{"compound": "amorphous Si3N4 with 4.3 NH2 and 4.3 NH per nm²", "system": "MoO2Cl2 adsorbed on a full inhibitor layer of acetic acid (bound by AcOH + NH2* → C2H3O2* + NH3; 4.3 per nm²), less one molecule per cell,, 1.16 nm² cell", "method": "transition-state theory on ωB97M-V//r2SCAN+rVV10", "remark": "not checked against measurements; one patch of a glass that a learned potential made; the slab has a lower form; with estimated vibrations", "Arrhenius activation energy of molecular desorption at 400 °C [eV]": 1.37, "log10 k_des (k_des in s⁻¹) for desorption of the intact molecule at 250 °C": 4.4, "log10 k_des (k_des in s⁻¹) for desorption of the intact molecule at 400 °C": 7.4, "log10 k_des (k_des in s⁻¹) for desorption of the intact molecule at 550 °C": 9.2}
{"compound": "wurtzite AlN", "space_group": "P63mc", "system": "B on Al's site next to B on Al's site, in its lowest form at each charge", "method": "DD-r2SCAN", "remark": "the pair may not be bound; not checked against measurements", "lowest principal elastic dipole moment at charge 0 (positive sign: defect expands the lattice) [eV]": -28.5, "intermediate principal elastic dipole component, charge 0 (sign convention: positive = expansive) [eV]": -28.1, "maximum eigenvalue of the elastic dipole tensor Pij for q = 0 (positive = expansive) [eV]": -25.8}
{"compound": "sublimation Al2(NEt2)2(tBu)2H2(s) → Al2(NEt2)2(tBu)2H2(g)", "system": "hypothetical molecular crystal built by substitution into the Ga analogue's structure, P21/c, 2 f.u. per primitive cell", "method": "rev-vdW-DF2", "remark": "this method missed its lab check on differences between like compounds; this functional's sublimation energies depend on the pseudopotentials", "E_sub (no ZPE or thermal corrections) [kJ mol⁻¹]": 122.5, "molar enthalpy of sublimation at T = 298 K, taken as the electronic sublimation energy minus 2RT [kJ mol⁻¹]": 117.5, "rigid-molecule static sublimation energy (in-crystal molecular geometry) [kJ mol⁻¹]": 125.5, "negative of the monomer deformation energy in the crystal (−E_def) [kJ mol⁻¹]": -3.0}
{"compound": "pair of neutral Sc and As atoms in vacuum", "system": "lowest potential curve found, separated-atom asymptote set to zero", "method": "scalar-relativistic MP2", "remark": "not checked against measurements", "pair interaction energy at an interatomic distance of 0.6 Å [eV]": 677.8, "pair interaction energy at an interatomic distance of 0.7 Å [eV]": 410.1, "pair interaction energy at an interatomic distance of 0.8 Å [eV]": 262.3, "pair interaction energy at an interatomic distance of 0.9 Å [eV]": 170.6, "pair interaction energy at an interatomic distance of 1 Å [eV]": 110.7, "pair interaction energy at an interatomic distance of 1.1 Å [eV]": 71.82}
{"compound": "gas-phase dissociative electron attachment e⁻ + PhNMe2 → Ph + NMe2⁻", "system": "parent molecule: N,N-dimethylaniline", "method": "r2SCAN-D4//ωB97X-D3(BJ)", "remark": "not checked against measurements", "thermochemical reaction threshold ΔE(0 K) [eV]": 3.25}
{"compound": "low-density a-InGaZnO4 model with ρ = 5.53 g·cm⁻³", "system": "O atom (bonded to 1 In, 1 Ga and 1 Zn; 3.56 Å from the defect) at an O vacancy (charge +2; the missing O was bonded to 1 In, 1 Ga and 1 Zn; nearest metals Ga at 1.8 Å, Zn at 1.8 Å, In at 2.2 Å, Zn at 2.8 Å and Zn at 3.3 Å)", "method": "HSE06 on r2SCAN geometries", "remark": "such values missed their lab check; a learned potential made the glass", "C_Q(¹⁷O) [MHz]": 5.22}
{"compound": "amorphous mixed oxide of indium, gallium and zinc in the atomic proportions 10:1:1", "system": "O atom (bonded to 4 In; 3.77 Å from the defect) at interstitial H (charge -1; as a hydroxyl; nearest metals In at 2.4 Å, In at 2.5 Å, In at 2.5 Å, In at 2.6 Å and In at 3.1 Å)", "method": "LAK on r2SCAN geometries", "remark": "such values missed their lab check; a learned potential made the glass; it may ionize in a larger cell; metals trap two of the electrons, and in HSE06 such forms are almost never as stable as charge +1; includes a lasting rearrangement of the glass", "C_Q(¹⁷O) [MHz]": 2.11}
{"compound": "cleavage of the Ta(O)H–H bond in gas-phase Ta(O)H2", "method": "PBE0-D3(BJ)//ωB97X-D3(BJ)", "remark": "not checked against measurements; a ground state's spin is unsure", "bond dissociation energy (BDE) at 0 K [eV]": 3.14}
{"compound": "a free-standing (010) film of 10 cation layers cut from β (C2/m) Ga2O3", "system": "indexed on a 12.2 × 3.0 × 5.8 Å cell, bare", "method": "r2SCAN+rVV10", "remark": "not checked against measurements", "average metal–oxygen bond distance for surface O bonded to 2 cations [Å]": 1.83, "mean QTAIM charge of surface O with 2 nearest-neighbour cations [e]": -1.19, "average metal–oxygen bond distance for surface O bonded to 3 cations [Å]": 1.94, "mean QTAIM charge of surface O with 3 nearest-neighbour cations [e]": -1.27}
{"compound": "the gas-phase ion-pair formation e⁻ + tBuCHO → (CH3)3CCO⁺ + H⁻ + e⁻", "system": "parent molecule: 2,2-dimethylpropanal", "method": "PBE0-D3(BJ)//ωB97X-D3(BJ)", "remark": "not checked against measurements", "thermochemical reaction threshold ΔE(0 K) [eV]": 9.56}
{"compound": "CH2NCH2(ads) on Cu(111)", "method": "rev-vdW-DF2", "remark": "this method missed its lab check", "formation energy relative to CH4(g), NH3(g) and H2(g) [eV]": 3.11}
{"compound": "unsaturated bond on Si coordinated by two Si atoms and one O atom close to where the HfO2/SiO2 film meets the Si(001) surface (model 2)", "system": "in the silicon layer, 0.6 Å away from interface 4 with SiO2, bottom (001) face", "method": "r2SCAN meta-GGA", "remark": "one site in one model; the same calculation in HSE06 failed its lab check", "Hubbard U of the defect level, U_eff, with q = 0 as the middle charge state [eV]": 0.95}
{"compound": "nickel (Ni)", "space_group": "Fm-3m", "system": "under (111)[11-2] shear, all other stress components relaxed", "method": "DFT (PBEsol)", "remark": "this method missed its lab check", "ideal shear strength (first maximum of the true stress) [GPa]": 6.12, "theoretical shear strength normalised by the shear modulus": 0.073}
{"compound": "wurtzite AlN with 18.8% Zn on the cation sublattice compensated by V_N on 6.25% of N sites", "system": "zero pressure, one Al39Zn9N45 SQS, single-domain state", "method": "r2SCAN meta-GGA", "remark": "not checked against measurements", "piezoelectric modulus e33 [C m⁻²]": 1.35, "piezoelectric modulus e31 [C m⁻²]": -0.48, "piezoelectric modulus e15 [C m⁻²]": -0.28, "e31,eff of a substrate-clamped thin film [C m⁻²]": -0.91}
{"compound": "H_i near the a-HfO2/a-InGaZn4O7 interface", "system": "5.8 Å from interface 2 in a-HfO2, bonded to 1 O for q = +1 and to 2 Hf for q = -1", "method": "HSE06 hybrid DFT", "remark": "one site in one model; its depth differs with its charge", "M_tot (spin) for charge state +1 [Bohr magnetons]": 0.00, "nearest-neighbour distance of the H atom (H–O), q = +1 [Å]": 0.969, "partial charge of the hydrogen atom from intrinsic atomic orbitals, charge state +1 [e]": 0.38}
{"compound": "the gas-phase ligand exchange Al(CH3CH(CH3)O)(CH3)2 + Zn(C2H5)2 → Al(C2H5)(CH3)2 + Zn(CH3CH(CH3)O)(C2H5)", "method": "PW6B95-D3(BJ)//ωB97X-D3(BJ)", "remark": "not checked against measurements", "enthalpy of reaction at 298 K [kJ mol⁻¹]": 77.1}
{"compound": "elemental silicon (Si)", "space_group": "Fd-3m", "system": "Si PKA, PKA coordinated by 4 Si, 144-atom supercell, 0 K, recoil direction [-0.49 -1 -0.87], 56° from the direction to a bonded neighbor, impact parameter 1.4 Å with the Si atom 3.6 Å ahead, single trajectory, PKA energy 18.8 eV", "method": "r2SCAN molecular dynamics", "PKA displacement at t = 37.6 fs [Å]": 3.42, "PKA displacement at t = 55.45 fs [Å]": 4.60, "PKA displacement at t = 81.89 fs [Å]": 5.50, "PKA displacement at t = 122.86 fs [Å]": 5.40}
{"compound": "silylated SiO2 (α-cristobalite, (101) face) with 2.4 –OSi(CH₃)₃ and 2.4 residual OH per nm²", "system": "C atom (in a molecule with no bond to the surface; bonded to 3 H and O) of intact adsorbed MeOH, adsorbed at an areal density of 0.61/nm²", "method": "PBEsol ΔSCF on r2SCAN+rVV10 geometries", "remark": "its lab check passed, but had no case like this; one of several forms of this termination", "C 1s core-electron binding energy (CEBE) from the adsorbate-free substrate's vacuum level on a scale anchored to one measured line [eV]": 291.16}
{"compound": "HfSi2", "space_group": "Cmcm", "system": "jump of one host Si atom into a neighboring Si vacancy, 2.58 Å jump with fractional vector -0.5, 0, -0.5, from the 4c Si site whose nearest neighbor is Si at 2.58 Å to an equivalent one", "method": "LAK + a wind-force scattering model", "remark": "the same calculation in r2SCAN missed its lab check; its sign is often wrong in transition metals", "electromigration wind-force coefficient K, Z*_wind × ρ, with j parallel to the jump vector (negative = force in the direction of electron flow) [uOhm cm]": -142}
{"compound": "CCCHCC* → CHCC* + C2* on the Sc/Si-terminated ScSi(010) surface (lattice parameters c < a < b)", "method": "harmonic transition-state theory on optB88-vdW//rev-vdW-DF2", "remark": "the same calculation in rev-vdW-DF2 missed its lab check on barriers", "log10(k1/s⁻¹), forward step, T = 200 °C": 1.0, "log10(k1/s⁻¹), forward step, T = 300 °C": 3.1, "log10(k1/s⁻¹), forward step, T = 400 °C": 4.6}
{"compound": "fcc Ir(111) / 7 atomic planes of Ta-terminated WC-type TaN(0001) / fcc Ir(111) junction", "system": "stacking sequence from the bottom, 16:13:16 surface-cell match, coherency strain at most 1.8%, relative azimuthal rotation of close-packed rows between neighbours 14° then 14°, twin relationship between the leads", "method": "r2SCAN meta-GGA", "remark": "an idealized interface", "interfacial interlayer distance at the upper TaN/Ir interface [Å]": 2.28, "shortest N-Ir distance across the top TaN/Ir interface [Å]": 3.65, "shortest Ta-Ir distance across the top TaN/Ir interface [Å]": 2.51}
{"compound": "aqueous cleavage of the Si-H bond of SiH(SiH3)2-H (a cluster model of silicon) by two HF", "system": "3 more waters included explicitly, 1 mol dm⁻³ etchant with its components already associated, proceeds associatively", "method": "DLPNO-CCSD(T)/CBS//B3LYP-D4 plus ωB97M-V/SMD solvation", "remark": "this method missed its lab check", "Gibbs free energy of association of the separated reactants into the reactant complex at 25 °C [kJ mol⁻¹]": 34.7, "ΔG‡(TS1) relative to separated reactants (Si–F formation + 4 H transfers, 25 °C) [kJ mol⁻¹]": 108.6, "G(adduct intermediate) − G(separated reactants) at 25 °C [kJ mol⁻¹]": 106.9, "relative Gibbs energy of the post-reaction complex (25 °C, separated reactants as zero) [kJ mol⁻¹]": -23.6}
{"compound": "the gas-phase dissociative electron attachment e⁻ + InCpMe → InMe⁻ + Cp", "method": "B2GP-PLYP-D3(BJ)//ωB97X-D3(BJ)", "remark": "not checked against measurements", "thermochemical reaction threshold ΔE(0 K) [eV]": 1.14}
{"compound": "a free-standing (101) film of 3 cation layers cut from non-polar orthorhombic (Pbcn) HfO2", "system": "indexed on a 4.9 × 5.7 × 5.2 Å cell, bare", "method": "one-shot HSE06 on r2SCAN+rVV10 orbitals and geometries", "remark": "not checked against measurements; the film left that phase as it relaxed, and what it became depends on the search; the k-mesh can miss a band edge", "ionization energy averaged over both surfaces [eV]": 7.83, "electron affinity averaged over both surfaces [eV]": 2.17, "calculated band gap (counting any surface states) [eV]": 5.7}